Relaxed structures from a DFT study of Zr on Si's site at the 90° Shockley partial in Si (Fd-3m)

They can include metastable forms and reference structures, such as a clean host or a free molecule. Learned potentials proposed many of the starting structures, and made any amorphous part.

The defect in the dipole's cell (Si575Zr, charge +1), relaxed in r2SCAN:
576
Lattice="18.8602 -18.9094 0.0129 21.0645 18.9094 -0.0214 0 0 15.3992" pbc="T T T"
Si 19.64 -16.157 0.01
Si 21.829 -15.352 0.014
Si 21.734 -12.993 0.011
Si 17.271 -12.232 0.009
Si 23.92 -12.162 0.012
Si 10.542 -9.885 0.007
Si 17.25 -9.862 0.01
Si 23.898 -9.819 0.012
Si 19.478 -9.066 0.011
Si 19.516 -6.703 0.015
Si 26.129 -6.7 0.01
Si 8.263 -5.889 0.006
Si 15.069 -5.91 0.006
Si 21.745 -5.906 0.015
Si 28.342 -5.946 0.031
Si 15.171 -3.541 0.008
Si 21.854 -3.547 0.02
Si 3.687 -2.758 0.012
Si 17.445 -2.764 0.011
Si 24.087 -2.75 0.02
Si 17.741 -0.412 0.02
Si 24.339 -0.399 0.017
Si 1.09 0.391 0.013
Si 19.978 0.397 0.008
Si 26.591 0.385 0
Si 33.999 2.592 0.027
Si 20.25 2.75 0.015
Si 26.947 2.73 0.022
Si 7.341 2.792 0
Si 13.743 2.894 0.02
Si 22.495 3.548 0.019
Si 15.951 3.604 0.012
Si 29.324 5.843 0.032
Si 16.013 5.941 0.01
Si 22.608 5.907 0.01
Si 31.58 6.613 -0.001
Si 18.22 6.719 0.005
Si 24.849 6.687 0.016
Si 11.646 9.076 -0.011
Si 18.243 9.07 -0.002
Si 24.887 9.052 0.004
Si 13.855 9.835 0.019
Si 27.124 9.831 0.011
Si 20.454 9.851 -0.004
Si 13.84 12.169 0.04
Si 20.423 12.207 -0.015
Si 27.105 12.205 -0.004
Si 22.634 12.995 -0.012
Si 22.542 15.353 -0.019
Si 28.392 -3.611 0.063
Si 30.6 -2.907 0.112
Si 3.355 -0.399 0.071
Si 7.635 0.427 0.068
Si 29.255 3.456 0.081
Si 13.352 0.61 0.268
Si 31.013 -0.643 0.557
Si 11.138 0.615 1.259
Si 33.301 -0.584 1.565
Si 11.725 -3.433 1.806
Si 10.577 2.867 1.762
Si 16.316 -16.162 1.925
Si 18.518 -15.354 1.933
Si 18.415 -12.998 1.932
Si 25.022 -12.958 1.923
Si 13.885 -12.278 1.929
Si 20.624 -12.204 1.933
Si 13.888 -9.882 1.924
Si 20.593 -9.846 1.934
Si 27.187 -9.816 1.911
Si 9.428 -9.053 1.937
Si 16.127 -9.077 1.937
Si 29.408 -9.094 1.929
Si 22.802 -9.044 1.937
Si 29.407 -6.776 1.941
Si 16.166 -6.698 1.942
Si 22.833 -6.692 1.94
Si 9.438 -6.646 1.925
Si 18.413 -5.916 1.942
Si 25.049 -5.91 1.935
Si 11.69 -5.835 1.867
Si 18.52 -3.55 1.949
Si 25.136 -3.557 1.947
Si 4.841 -3.535 1.941
Si 33.737 -2.874 1.865
Si 20.769 -2.754 1.945
Si 14.062 -2.708 1.912
Si 27.562 -0.424 1.946
Si 23.255 0.406 1.936
Si 37.746 0.399 1.908
Si 4.076 2.759 1.929
Si 16.963 2.751 1.941
Si 23.585 2.753 1.948
Si 32.706 3.363 1.912
Si 19.185 3.548 1.942
Si 6.228 3.608 1.904
Si 12.711 3.731 1.924
Si 32.707 5.78 1.911
Si 19.291 5.906 1.931
Si 25.963 5.892 1.944
Si 12.733 6.041 1.932
Si 14.949 6.74 1.934
Si 21.514 6.7 1.934
Si 8.341 6.77 1.865
Si 28.257 9.037 1.939
Si 14.955 9.069 1.937
Si 21.553 9.06 1.924
Si 23.777 9.849 1.926
Si 17.147 9.871 1.916
Si 17.109 12.223 1.894
Si 23.758 12.213 1.917
Si 19.315 12.982 1.914
Si 25.983 13.008 1.921
Si 19.218 15.328 1.9
Si 21.404 16.138 1.904
Si 21.109 18.498 1.919
Si 31.602 -6.011 2.003
Si 27.35 -2.785 1.973
Si 7.066 -2.709 1.952
Si 14.532 -0.378 2.015
Si 21.007 -0.396 1.953
Si 4.487 0.413 1.992
Si 16.751 0.395 1.971
Si 30.358 2.632 2.021
Si 25.866 3.523 1.963
Si 28.226 6.644 1.97
Si 31.576 -3.687 2.063
Si 6.799 -0.341 2.103
Si 29.778 0.325 2.296
Si 11.239 -0.346 3.466
Si 34.236 0.343 3.594
Si 36.559 -0.424 3.741
Si 9.468 3.684 3.697
Si 15.058 -13.021 3.85
Si 26.088 -9.069 3.844
Si 12.775 -9.045 3.842
Si 12.795 -6.643 3.823
Si 34.805 -3.589 3.835
Si 10.667 -2.655 3.754
Si 1.125 0.405 3.836
Si 26.501 0.373 3.847
Si 33.976 2.699 3.807
Si 13.682 2.782 3.832
Si 36.204 3.522 3.819
Si 9.447 6.009 3.768
Si 31.599 6.624 3.846
Si 18.233 9.049 3.837
Si 20.445 9.836 3.849
Si 20.419 12.191 3.838
Si 27.148 12.256 3.844
Si 16.018 12.973 3.835
Si 22.626 12.985 3.838
Si 22.528 15.341 3.827
Si 18.108 16.143 3.811
Si 19.644 -16.15 3.859
Si 21.832 -15.345 3.865
Si 21.73 -12.994 3.86
Si 17.282 -12.222 3.856
Si 23.923 -12.195 3.858
Si 10.545 -9.881 3.857
Si 17.26 -9.856 3.858
Si 23.888 -9.851 3.859
Si 19.485 -9.066 3.86
Si 19.521 -6.705 3.863
Si 26.093 -6.741 3.859
Si 28.309 -6.039 3.859
Si 15.056 -5.88 3.866
Si 21.745 -5.907 3.865
Si 8.327 -5.81 3.861
Si 28.327 -3.732 3.875
Si 15.131 -3.501 3.875
Si 21.849 -3.55 3.868
Si 8.318 -3.394 3.852
Si 3.665 -2.768 3.856
Si 24.074 -2.758 3.869
Si 17.424 -2.749 3.878
Si 3.351 -0.407 3.864
Si 17.713 -0.397 3.943
Si 24.284 -0.403 3.866
Si 13.436 0.422 3.908
Si 19.974 0.4 3.91
Si 26.966 2.703 3.897
Si 20.254 2.754 3.873
Si 7.294 2.892 3.857
Si 15.9 3.548 3.861
Si 22.5 3.55 3.872
Si 29.344 5.821 3.909
Si 15.991 5.9 3.857
Si 22.615 5.913 3.861
Si 18.202 6.695 3.851
Si 24.857 6.7 3.863
Si 11.641 6.773 3.855
Si 11.639 9.093 3.861
Si 24.903 9.072 3.852
Si 13.859 9.814 3.869
Si 27.144 9.867 3.855
Si 13.846 12.137 3.89
Si 30.467 -2.879 3.999
Si 29.305 3.421 3.97
Si 7.708 0.602 4.121
Si 29.903 -0.631 4.497
Si 9.911 0.605 5.125
Si 27.712 -0.609 5.572
Si 33.431 -0.426 5.623
Si 10.444 2.851 5.63
Si 11.716 -3.443 5.741
Si 33.709 -2.787 5.75
Si 37.7 0.389 5.665
Si 8.354 6.75 5.718
Si 17.124 12.165 5.746
Si 19.222 15.344 5.738
Si 21.411 16.145 5.747
Si 21.108 18.507 5.717
Si 16.293 -16.163 5.771
Si 18.503 -15.364 5.783
Si 18.408 -13.004 5.785
Si 25.019 -12.944 5.798
Si 13.937 -12.215 5.776
Si 20.618 -12.212 5.787
Si 20.586 -9.855 5.789
Si 13.915 -9.84 5.767
Si 27.193 -9.825 5.766
Si 9.43 -9.056 5.786
Si 16.15 -9.055 5.781
Si 22.794 -9.06 5.785
Si 29.4 -9.062 5.796
Si 9.438 -6.654 5.783
Si 16.184 -6.687 5.782
Si 22.819 -6.712 5.791
Si 29.401 -6.74 5.805
Si 31.61 -6.008 5.823
Si 18.428 -5.91 5.788
Si 25.031 -5.94 5.786
Si 11.686 -5.842 5.763
Si 25.095 -3.603 5.796
Si 4.822 -3.55 5.775
Si 18.538 -3.55 5.792
Si 27.306 -2.893 5.785
Si 20.787 -2.751 5.798
Si 7.035 -2.712 5.768
Si 14.024 -2.702 5.825
Si 21.069 -0.399 5.818
Si 4.327 0.407 5.818
Si 23.309 0.405 5.818
Si 16.947 2.748 5.794
Si 4.076 2.771 5.78
Si 23.591 2.756 5.798
Si 19.176 3.546 5.792
Si 25.862 3.533 5.8
Si 32.851 3.506 5.77
Si 6.235 3.629 5.801
Si 12.656 3.585 5.759
Si 12.7 5.931 5.768
Si 19.283 5.91 5.784
Si 25.964 5.899 5.789
Si 32.779 5.877 5.765
Si 14.916 6.687 5.78
Si 21.512 6.693 5.785
Si 28.22 6.667 5.804
Si 14.942 9.024 5.785
Si 21.55 9.053 5.775
Si 28.255 9.051 5.782
Si 17.144 9.822 5.764
Si 23.774 9.842 5.776
Si 23.751 12.205 5.765
Si 19.311 12.986 5.755
Si 25.974 12.996 5.766
Si 31.589 -3.687 5.863
Si 6.534 -0.377 5.882
Si 16.59 0.403 5.867
Si 30.625 2.683 5.867
Si 14.267 -0.338 5.958
Si 31.257 0.379 6.083
Si 9.82 -0.376 7.31
Si 34.548 0.374 7.495
Si 34.83 -3.638 7.643
Si 10.415 -2.686 7.597
Si 36.745 -0.419 7.624
Si 26.812 0.337 7.609
Si 9.464 3.678 7.59
Si 9.439 6.002 7.646
Si 19.632 -16.155 7.711
Si 21.824 -15.352 7.716
Si 15.067 -13.008 7.707
Si 21.732 -12.993 7.714
Si 17.288 -12.211 7.713
Si 23.919 -12.161 7.715
Si 10.55 -9.875 7.714
Si 17.262 -9.844 7.713
Si 23.898 -9.818 7.714
Si 12.786 -9.064 7.697
Si 19.488 -9.056 7.715
Si 26.107 -9.034 7.692
Si 12.819 -6.677 7.676
Si 19.525 -6.693 7.719
Si 26.133 -6.693 7.711
Si 8.265 -5.89 7.707
Si 15.074 -5.904 7.71
Si 21.754 -5.899 7.72
Si 28.347 -5.929 7.729
Si 28.4 -3.586 7.737
Si 8.191 -3.515 7.697
Si 15.175 -3.536 7.712
Si 21.866 -3.538 7.726
Si 3.682 -2.757 7.712
Si 17.451 -2.76 7.718
Si 24.103 -2.747 7.723
Si 17.754 -0.41 7.733
Si 24.482 -0.405 7.681
Si 1.079 0.392 7.712
Si 19.999 0.396 7.73
Si 27.02 2.701 7.682
Si 34.01 2.692 7.691
Si 7.339 2.791 7.701
Si 20.253 2.751 7.718
Si 13.741 2.894 7.722
Si 29.325 3.442 7.726
Si 22.5 3.544 7.72
Si 36.219 3.537 7.693
Si 15.948 3.606 7.714
Si 29.355 5.835 7.711
Si 16.011 5.942 7.712
Si 22.61 5.904 7.712
Si 31.606 6.633 7.693
Si 11.642 6.748 7.688
Si 18.216 6.726 7.709
Si 24.852 6.684 7.712
Si 11.641 9.073 7.697
Si 18.238 9.078 7.706
Si 24.889 9.051 7.703
Si 13.858 9.807 7.708
Si 27.124 9.833 7.707
Si 20.451 9.854 7.697
Si 13.847 12.131 7.721
Si 20.42 12.209 7.687
Si 27.105 12.207 7.695
Si 16.033 12.94 7.665
Si 22.63 12.999 7.689
Si 22.534 15.357 7.682
Si 18.123 16.128 7.66
Si 30.617 -2.869 7.822
Si 3.348 -0.399 7.771
Si 7.636 0.427 7.77
Si 13.349 0.611 7.97
Si 31.177 -0.615 8.23
Si 11.135 0.616 8.959
Si 33.38 -0.63 9.22
Si 11.724 -3.433 9.508
Si 10.576 2.868 9.463
Si 16.307 -16.169 9.632
Si 18.511 -15.357 9.639
Si 18.413 -13 9.637
Si 25.023 -12.955 9.626
Si 13.89 -12.277 9.633
Si 20.623 -12.202 9.638
Si 13.892 -9.88 9.629
Si 20.598 -9.844 9.637
Si 27.189 -9.81 9.615
Si 9.431 -9.054 9.64
Si 16.13 -9.075 9.64
Si 29.403 -9.076 9.636
Si 22.808 -9.037 9.641
Si 29.407 -6.752 9.647
Si 16.171 -6.695 9.646
Si 22.847 -6.685 9.644
Si 9.439 -6.647 9.629
Si 18.419 -5.912 9.645
Si 25.065 -5.896 9.64
Si 11.69 -5.835 9.57
Si 4.837 -3.535 9.641
Si 25.167 -3.542 9.648
Si 33.792 -2.907 9.588
Si 14.061 -2.708 9.614
Si 23.381 0.389 9.626
Si 37.703 0.387 9.594
Si 23.614 2.744 9.633
Si 4.075 2.76 9.63
Si 16.962 2.754 9.643
Si 32.717 3.357 9.619
Si 25.896 3.5 9.62
Si 6.227 3.61 9.605
Si 19.185 3.551 9.641
Si 12.709 3.733 9.626
Si 32.718 5.776 9.612
Si 19.289 5.91 9.632
Si 25.976 5.876 9.625
Si 12.732 6.042 9.635
Si 28.234 6.642 9.643
Si 14.948 6.742 9.637
Si 21.514 6.701 9.632
Si 8.341 6.775 9.567
Si 28.26 9.036 9.629
Si 14.955 9.071 9.642
Si 21.552 9.062 9.624
Si 23.776 9.85 9.623
Si 17.145 9.878 9.633
Si 17.104 12.231 9.635
Si 23.756 12.214 9.616
Si 19.31 12.991 9.612
Si 25.981 13.008 9.62
Si 19.207 15.339 9.601
Si 21.397 16.142 9.606
Si 21.08 18.499 9.609
Si 31.624 -6.057 9.679
Si 31.639 -3.752 9.709
Si 18.532 -3.545 9.654
Si 27.389 -2.768 9.669
Si 7.063 -2.709 9.652
Si 20.788 -2.749 9.651
Si 14.53 -0.377 9.716
Si 21.088 -0.398 9.651
Si 27.698 -0.424 9.655
Si 4.483 0.413 9.69
Si 16.746 0.398 9.671
Si 30.378 2.654 9.698
Si 6.796 -0.342 9.803
Si 29.918 0.336 9.919
Si 11.236 -0.346 11.165
Si 34.184 0.147 11.309
Si 9.469 3.687 11.397
Si 12.772 -9.052 11.545
Si 26.106 -9.036 11.547
Si 12.794 -6.647 11.526
Si 10.664 -2.654 11.454
Si 36.547 -0.434 11.46
Si 1.111 0.401 11.527
Si 33.946 2.56 11.493
Si 13.682 2.782 11.531
Si 36.17 3.453 11.54
Si 9.45 6.013 11.468
Si 31.591 6.606 11.539
Si 24.864 6.691 11.547
Si 18.231 9.052 11.547
Si 24.905 9.066 11.544
Si 20.443 9.841 11.548
Si 27.145 9.861 11.549
Si 20.414 12.197 11.537
Si 27.147 12.253 11.541
Si 22.623 12.985 11.538
Si 22.522 15.341 11.528
Si 18.099 16.138 11.522
Si 19.647 -16.15 11.559
Si 21.835 -15.341 11.566
Si 15.032 -13.075 11.553
Si 21.736 -12.987 11.562
Si 17.262 -12.249 11.559
Si 23.931 -12.181 11.56
Si 10.546 -9.89 11.563
Si 17.25 -9.876 11.559
Si 23.904 -9.832 11.561
Si 19.479 -9.073 11.561
Si 19.526 -6.708 11.564
Si 26.133 -6.698 11.564
Si 28.346 -5.95 11.573
Si 15.054 -5.883 11.566
Si 21.754 -5.901 11.567
Si 8.325 -5.81 11.56
Si 28.418 -3.617 11.581
Si 15.131 -3.503 11.575
Si 21.874 -3.542 11.572
Si 34.761 -3.508 11.638
Si 8.315 -3.393 11.551
Si 30.62 -2.896 11.637
Si 3.661 -2.768 11.556
Si 17.424 -2.749 11.575
Si 24.111 -2.745 11.574
Si 3.342 -0.407 11.559
Si 17.723 -0.398 11.63
Si 24.406 -0.397 11.592
Si 13.431 0.423 11.606
Si 19.993 0.397 11.585
Si 26.673 0.386 11.593
Si 26.966 2.732 11.584
Si 20.264 2.752 11.563
Si 7.295 2.893 11.556
Si 22.512 3.545 11.555
Si 29.27 3.459 11.62
Si 15.898 3.554 11.562
Si 29.332 5.842 11.594
Si 15.99 5.907 11.561
Si 22.619 5.909 11.552
Si 18.201 6.698 11.555
Si 11.642 6.782 11.555
Si 11.642 9.104 11.562
Si 13.863 9.825 11.574
Si 13.853 12.148 11.601
Si 16.005 13.036 11.569
Si 31.016 -0.601 11.782
Si 7.707 0.603 11.819
Si 9.91 0.607 12.824
Si 10.445 2.852 13.329
Si 11.714 -3.443 13.439
Si 37.707 0.367 13.369
Si 8.36 6.76 13.416
Si 19.218 15.341 13.444
Si 21.115 18.503 13.421
Si 16.302 -16.191 13.472
Si 18.506 -15.369 13.483
Si 18.406 -13.009 13.484
Si 25.025 -12.938 13.497
Si 13.892 -12.288 13.476
Si 20.618 -12.209 13.486
Si 13.886 -9.888 13.466
Si 20.593 -9.848 13.487
Si 27.205 -9.813 13.464
Si 9.425 -9.058 13.484
Si 16.128 -9.087 13.48
Si 22.805 -9.043 13.484
Si 29.41 -9.035 13.493
Si 9.436 -6.655 13.481
Si 16.171 -6.709 13.479
Si 22.843 -6.688 13.491
Si 29.425 -6.706 13.504
Si 31.635 -5.959 13.531
Si 18.418 -5.923 13.485
Si 25.061 -5.898 13.488
Si 11.683 -5.842 13.461
Si 4.823 -3.552 13.473
Si 18.533 -3.559 13.486
Si 25.163 -3.546 13.501
Si 20.784 -2.755 13.49
Si 27.4 -2.803 13.515
Si 7.034 -2.711 13.466
Si 14.021 -2.702 13.521
Si 33.676 -2.397 13.471
Si 27.727 -0.467 13.541
Si 21.063 -0.402 13.497
Si 4.325 0.407 13.512
Si 23.3 0.407 13.489
Zr 32.745 0.483 13.485
Si 16.95 2.748 13.489
Si 4.081 2.773 13.478
Si 23.583 2.759 13.492
Si 32.76 3.349 13.479
Si 19.181 3.543 13.483
Si 25.85 3.542 13.496
Si 6.239 3.634 13.499
Si 12.657 3.586 13.458
Si 32.712 5.785 13.469
Si 12.702 5.933 13.465
Si 19.288 5.905 13.479
Si 25.955 5.905 13.486
Si 14.915 6.698 13.485
Si 21.516 6.692 13.477
Si 28.211 6.668 13.504
Si 14.938 9.038 13.495
Si 21.552 9.053 13.471
Si 28.25 9.051 13.482
Si 17.139 9.837 13.47
Si 23.777 9.837 13.47
Si 17.11 12.185 13.457
Si 23.752 12.202 13.461
Si 19.307 12.987 13.458
Si 25.974 12.993 13.464
Si 21.41 16.141 13.453
Si 31.693 -3.628 13.565
Si 6.533 -0.376 13.579
Si 16.589 0.403 13.553
Si 30.38 2.607 13.571
Si 14.267 -0.339 13.651
Si 30.009 0.253 13.862
Si 9.82 -0.375 15.009
Si 34.756 -3.548 15.274
Si 10.415 -2.686 15.295
Si 34.623 0.252 15.276
Si 9.466 3.679 15.288
Si 9.442 6.004 15.343
Si 15.045 -13.046 15.405
Si 12.777 -9.075 15.392
Si 26.105 -9.038 15.388
Si 12.814 -6.684 15.371
Si 8.191 -3.514 15.394
Si 36.82 -0.456 15.353
Si 36.203 3.491 15.375
Si 11.646 6.751 15.383
Si 16.014 13.008 15.356
Si 18.106 16.097 15.375
